{"formula": "SrCoO₆Br", "sg": "P312", "xc": "DFT-PBEsol", "calculated smallest direct gap [eV]": 0.892}
{"formula": "B₅P₄Sb", "sg": "Imm2", "xc": "M06-SX", "calculated smallest direct gap [eV]": 1.308}
{"formula": "BaPtWO₆", "sg": "P312", "xc": "GW (G₀W₀@HSE06)", "calculated smallest direct gap [eV]": 3.917}
{"formula": "AsSeCl", "sg": "P3m1", "case": "at p = 3 GPa", "xc": "HSE06+D3", "calculated smallest direct gap [eV]": 1.579}
{"formula": "defect chalcopyrite zinc indium telluride", "case": "fixed CdIn₂Te₄ cell", "experiment": "unstrained ZnIn2Te4 (I-4): smallest direct gap 1.87 eV (reflectivity)", "xc": "hybrid DFT (HSE06)", "calculated smallest direct gap [eV]": 1.639}
{"formula": "Zr₃SiO₈", "sg": "I4̄2m", "xc": "DFT-PBEsol", "calculated smallest direct gap [eV]": 4.199}
{"formula": "Cs₂K₂OAt₂", "sg": "I4/mmm", "case": "fixed Cs₂Rb₂OAt₂ cell", "xc": "PBE0", "calculated smallest direct gap [eV]": 2.866}
{"formula": "W2Se3Te", "sg": "P3m1", "case": "-1.5% biaxial strain in the (0001) plane", "xc": "GLLB-SC", "calculated smallest direct gap [eV]": 1.705}